First-principles data

| formula | symmetry | theory | lightness (L*) | CIELAB red-green coordinate a* | CIELAB yellow-blue coordinate b* | colour coordinate C* (CIELAB) |
|---|---|---|---|---|---|---|
| trigonal Ca$_2$Pd$_4$GeSi | P$\bar{3}$m1 | DFT-r2SCAN | 75 | 9 | 11 | 14 |
| monoclinic Sr$_2$Pt$_5$B$_4$ | C2/m | DFT-r2SCAN | 74 | 0.00 | 2 | 2 |